First-principles data

Compound; Space group; System; Functional; Remark; Result
Nb solute at the CSL-matched Mo(110)‖Ru(0001) interface; -; solute coverage 1 atom per 1.05 nm², 15:16 coincidence cell, 24.7° rotation, Ru strained 3% and 0.9%; DFT-r2SCAN; "not checked against measurements; an idealized interface, with no sites tried inside the Ru"; segregation energy E_seg^surf for the Ru free surface exposed by fracture, measured from a substitutional bulk Mo site (< 0 if bound) 0.38 eV
c-silicon; -; C substitutional adjacent to interstitial C, charge 0, spin 1, about D2d symmetry, nucleus: Si with 4 Si at 2.35 to 2.36 Å, 7.22 Å from the atom with the most spin, mean of 8 alike; DFT-HSE06; -; "integrated spin magnetization in the atom's Voronoi volume 0.007 electrons; integrated s spin density inside the atomic PAW sphere 0.001 electrons; p contribution to the site's PAW-sphere spin magnetisation 0.002 electrons"
a-SiO2 (4.1 OH/nm²); -; C atom (bonded to 2 N, and to Si of the surface) of intact adsorbed 1,3-dimethylimidazol-2-ylidene, θ = 0.69 nm⁻²; PBEsol ΔSCF on r2SCAN+rVV10 geometries; "its lab check passed, but had no case like this; one small patch, and a learned potential made the glass; the surface is metastable, as it has a lower form; at best metastable, as a reacted form is lower"; C 1s XPS peak position on a binding-energy scale zeroed at the adsorbate-free surface's vacuum level and calibrated with one measured line 292.18 eV
CH2CCH2/Co(0001) adsorption system; -; -; rev-vdW-DF2; "this method missed its lab check on binding energies; the program warned about an electronic state"; "harmonic free energy of adsorption at 10 Pa and 200 °C -0.54 eV; harmonic free energy of adsorption at 10 Pa and 300 °C -0.28 eV; harmonic free energy of adsorption at 10 Pa and 400 °C -0.02 eV"
B1 magnesia; -; Mg monovacancy, charge +2, spin 2, about D4h symmetry, nucleus: O with 6 Mg at 2.06 to 2.14 Å, 2.95 Å from the atom with the most spin, mean of 8 alike; DFT-HSE06; HSE06, which gave the structure, may spread the hole too far; "oxygen-17 hyperfine interaction tensor eigenvalue closest to zero 0.86 MHz; ¹⁷O HFC principal value Aii (second largest in magnitude) 0.89 MHz; largest-magnitude principal value of the ¹⁷O hyperfine tensor -2.93 MHz; core-polarization contribution to the ¹⁷O isotropic hyperfine coupling constant 1.00 MHz"
loss of one H atom from adsorbed CHNH2 to the Ni/Si-terminated NiSi(111) surface, leaving CNH2* and H*; -; -; r2SCAN+rVV10//rev-vdW-DF2; not checked against measurements; energy change of the surface reaction, each species adsorbed on its own 0.26 eV
Y3Ni7B2; P63/mmc, hexagonal; structure optimized with r2SCAN; r2SCAN + Boltzmann transport with a constant mean free path; this method missed its lab check; "ordinary Hall effect (OHE) coefficient in a weak a-axis magnetic field at 295 K (negative for electrons) -5.69 ×10⁻¹⁰ m³/C; weak-field ordinary Hall constant at 295 K for a c-axis field (positive if hole-like) -4.91 ×10⁻¹⁰ m³/C; directionally averaged low-field Hall coefficient R0 at T = 295 K -5.43 ×10⁻¹⁰ m³/C"
Cu2As; P4/nmm, tetragonal; -; TASK; not checked against measurements; "SF, summed over both spins 29.2 Å⁻²; average Fermi velocity 8.67 ×10⁵ m/s; DOS at EF 0.306 states/(eV atom)"
clean β-Si3N4(10-10) slab; -; -; r2SCAN on r2SCAN+rVV10 geometries; -; ion-clamped dielectric constant in the middle of a thin slab, in the out-of-plane direction 4.0
amorphous form of InGaZnO4; -; "O atom (bonded to 2 In, 1 Ga and 1 Zn; 3.65 Å from the defect) at an O vacancy holding one H (charge -1; as H on metal; the missing O was bonded to 1 In and 2 Ga; nearest metals Ga at 1.5 Å, Zn at 1.6 Å, Zn at 2.3 Å, Ga at 2.5 Å and Ga at 3.0 Å)"; DFT-r2SCAN; "not checked against measurements; a learned potential made the glass; metals trap two of the electrons, and in HSE06 such forms are almost never as stable as charge +1; without the cell's charged background, about 0.2 eV higher per unit of positive charge; with the core hole its sign may differ"; "O 1s binding energy shift in the initial-state approximation, relative to the O mean in the pristine film 0.06 eV; defect-induced initial-state shift in the O 1s binding energy of the same atom 0.10 eV"
gas-phase reaction BMe2(OEt) → BMe2(OH) + C2H4; -; -; r2SCAN-D4//PBE0-D3(BJ); not checked against measurements; HTS − H_reactants at 298 K, single step 244.9 kJ mol⁻¹
Cu(C2H5) adsorbed on the Al-terminated θ-CuAl2(001) surface; -; -; optB88-vdW//rev-vdW-DF2; the same calculation in rev-vdW-DF2 missed its lab check; reaction energy of formation from solid copper, gaseous CH4 and gaseous H2 1.36 eV
the gas-phase dissociation CrOBr3 → CrBr3 + O; -; -; ωB97M-V//ωB97X-D3(BJ); "not checked against measurements; unsure, as CCSD(T) disagrees"; bond dissociation energy D_0 3.61 eV
adsorbate-free Mo (110) facet; -; "Sn atom (in C4H12N2Sn; bonded to 2 N, and to 4 Mo of the surface) of reacted Sn(NMe2)4 (split into C4H12N2Sn (on Mo) and 2 × C2H6N (on Mo)), θ = 0.89 nm⁻²"; r2SCAN ΔSCF on r2SCAN+rVV10 geometries; "not checked against measurements; other products may be lower"; "core-level Sn 3d5/2 binding-energy shift (relative to Sn bonded to 4 N in gaseous Sn(NMe2)4, after adding the adsorbate-free surface's work function) -1.69 eV; initial-state part of the Sn 3d5/2 shift (relative to Sn bonded to 4 N in gaseous Sn(NMe2)4, after adding the adsorbate-free surface's work function) 1.05 eV; final-state (screening) part of the Sn 3d5/2 shift (relative to Sn bonded to 4 N in gaseous Sn(NMe2)4, after adding the adsorbate-free surface's work function) -2.74 eV"
cubic gallium(III) arsenide; -; interstitial W, neutral charge state, defect density 1×10²⁰ cm⁻³; r2SCAN + T-matrix and Boltzmann transport; this method missed its lab check; lattice thermal conductivity κL at 300 K with the defect modeled as a massless force-constant perturbation 21.1 W/m·K
ZrBr3⁻ + Cl dissociation channel of electron attachment to an isolated ZrClBr3 molecule; -; -; PBE0-D3(BJ)//ωB97X-D3(BJ); "not checked against measurements; a ground state's spin is unsure"; 0 K thermochemical threshold energy 3.33 eV
reaction 3 Ir(Me-amd)(CO)2(g) + 5/3 Si3H8(g) → Ir3Si5(s) + 3 CH3CHNCH3(g) + 3 HCN(g) + 6 CO(g) + 49/6 H2(g); -; Me-amd: N,N'-dimethylacetamidinate; r2SCAN+rVV10//rev-vdW-DF2; this method missed its lab check, putting depositions too far uphill; "ΔE_rxn (electronic) 3.42 eV; ΔrG at 200 °C, pi = 1 bar for every gas -7.07 eV; ΔrG at 300 °C, pi = 1 bar for every gas -8.96 eV; ΔrG at 400 °C, pi = 1 bar for every gas -10.86 eV"
Ruddlesden-Popper Sr2SnO4; -; stress-free, space group P42/ncm, the ideal Ruddlesden-Popper cell's axes a ≤ b; r2SCAN+rVV10; not checked against measurements; average M–X–M angle between connected octahedra 171.5 degrees
monoclinic ZrO2, space group P21/c, with Y on 6.25% and Nb on 6.25% of cation sites; -; Zr28Y2Nb2O64 SQS supercell, one configuration, matched to the polar phase's (001) plane at +2% biaxial strain, own lowest-energy orientation; DFT (LDA); not checked against measurements; "mean static relative permittivity at constant strain 20.0; static out-of-plane κ at fixed strain, long and twofold axes in the film plane 22.8; mean high-frequency relative permittivity 5.32; smallest eigenvalue of the static εr tensor at zero strain change 16.6; intermediate principal low-frequency dielectric constant at constant strain, ionic plus electronic 20.4; largest principal low-frequency dielectric constant, clamped (fixed strain) 22.9"
amorphous indium gallium zinc oxide with an atomic ratio of In:Ga:Zn = 2:1:2; -; O atom (bonded to 1 In, 1 Ga and 1 Zn at 1.81 to 2.08 Å), defect-free quenched configuration #2; DFT-r2SCAN; "such values missed their lab check; a learned potential made the glass"; "oxygen-17 quadrupolar coupling C_Q 4.06 MHz; electric field gradient asymmetry parameter 0.51"
reaction Ni(Cp)* + O* → Ni(cyclo[CCHCHCHCH])* + OH* on Ni(111); -; -; r2SCAN+rVV10//rev-vdW-DF2; this method puts whole depositions too far uphill; energy change of the surface reaction, each species adsorbed on its own 0.04 eV
gas-phase dissociative ionization e⁻ + Re(O)Me → ReMe + O⁺ + 2 e⁻; -; -; B2GP-PLYP-D3(BJ)//ωB97X-D3(BJ); "not checked against measurements; includes a large, rough spin-orbit shift"; 0 K thermochemical threshold energy 20.30 eV
the gas-phase dissociative ionization e⁻ + CuMe → Cu + CH3⁺ + 2 e⁻; -; -; PBE0-D3(BJ)//ωB97X-D3(BJ); not checked against measurements; 0 K thermochemical threshold energy 12.29 eV
wurtzite GaN doped with 16.7% In on the cation sites; -; (0001) film, -2% biaxial strain, one Ga40In8N48 SQS; DFT-PBEsol; not checked against measurements; longitudinal acoustic velocity along c (open circuit) 7.72 km s⁻¹
F-doped amorphous In-Zn-O (one F_O, In:Zn = 5:1); -; O site, pre-defect bonds to In of 2.06/2.13/2.24 Å, EF = EC, vs. ½F2 and ½O2; HSE06 (relaxed in HSE06); "a learned potential made the glass; not checked against measurements; one site in one model"; "E_form, charge state +1 -1.76 eV; E_form, charge state -1 1.40 eV"
reaction HCl + In(OH)2(OIn(OH)2(H2O))(H2O) → InCl(OH)2(H2O) + In(OH)3(H2O) in water; -; undissociated species, c = 1 mol/L, pure H2O as implicit solvent only; ωB97M-V/C-PCM//B3LYP-D4; checked against only a few measurements; ΔG_rxn at 25 °C -49.1 kJ mol⁻¹
amorphous In-Ga-Zn oxide (In:Ga:Zn = 4:2:3); -; "O atom (bonded to 1 In, 2 Ga and 1 Zn; 2.37 Å from the defect) at interstitial H (charge -1; as a hydroxyl; nearest metals Ga at 2.4 Å, Zn at 2.5 Å, Ga at 2.8 Å, Ga at 2.9 Å and In at 3.0 Å)"; HSE06 on r2SCAN geometries; "such values missed their lab check; a learned potential made the glass; it may ionize in a larger cell; metals trap two of the electrons, and in HSE06 such forms are almost never as stable as charge +1; includes a lasting rearrangement of the glass"; oxygen-17 quadrupolar coupling C_Q -3.53 MHz
an O vacancy near the interface of amorphous HfO2 on amorphous InGa3Zn2O8; -; 1.0 Å into the amorphous HfO2 from interface 1, at a site bonded to 3 Hf; DFT-r2SCAN; "one site in one model; shallow levels aren't counted; includes a wider rearrangement of the stack; a lower structure may be missing"; stable charge state q for any EF in the a-InGa3Zn2O8 gap 2 e
ScAl7N8; Cm, monoclinic; Ag replacing Sc, chemically ordered alloy; DFT-HSE06; -; "closest silver–nitrogen distance, charge state -1 2.13 Å; off-centre displacement of the Ag atom at charge -1 0.14 Å; closest silver–nitrogen distance, charge state -2 2.21 Å; off-centre displacement of the Ag atom at charge -2 0.19 Å"
amorphous indium gallium zinc oxide with an atomic ratio of In:Ga:Zn = 3:2:1; -; "In atom (neighbours O at 2.08, 2.16, 2.18, 2.18 and 2.28 Å; H at 1.94 Å; nearest metal Ga at 3.09 Å; 1.94 Å from the defect) at an O vacancy holding one H (charge -1; as H on metal; the missing O was bonded to 3 In and 1 Ga; nearest metals Ga at 2.0 Å, In at 2.3 Å, In at 2.3 Å, In at 2.8 Å and Zn at 3.5 Å)"; r2SCAN ΔSCF; "not checked against measurements; a learned potential made the glass; it may ionize in a larger cell; metals trap two of the electrons, and in HSE06 such forms are almost never as stable as charge +1; includes a lasting rearrangement of the glass; without the cell's charged background, about 0.2 eV higher per unit of positive charge"; In 3d XPS binding energy shift vs. the mean over In atoms in the defect-free film -0.19 eV
gaseous HfF2(OH)2; -; -; PBE0-D3(BJ); -; "dipole moment μ 3.44 D; HOMO level -9.67 eV; calculated E_gap (HOMO-LUMO) 8.97 eV; zero-point energy (ZPE) 73.5 kJ mol⁻¹; S°_298 384 J/(mol K); wavenumber of the strongest IR-active mode in the harmonic approximation 4040 cm⁻¹"
Σ13 (320)[001] symmetric tilt grain boundary in diamond-cubic C; -; -; DFT-r2SCAN; from thin grains and few k-points, so it can be tenths of an eV off; "highest filled level measured from the bulk valence band maximum -0.08 eV; lowest empty level relative to the bottom of the bulk conduction band -0.67 eV"